| crystal | system | method | remark | net Rh growth per cycle (200 °C) [atoms/nm²] | net Rh growth per cycle (300 °C) [atoms/nm²] | net Rh growth per cycle (400 °C) [atoms/nm²] |
|---|---|---|---|---|---|---|
| thermal ALD of Rh on Rh(111) from [RhCl(PF3)2]2, then HCHO | doses: 10 Pa for 2 s then 100 Pa for 10 s, with 5 s purges | a mean-field microkinetic model on r2SCAN+rVV10//rev-vdW-DF2 (worse than guessing on published processes) | this model missed its lab check; the slab's lower magnetic state isn't used; self-limited growth | 4.2 | 7.7 | 7.6 |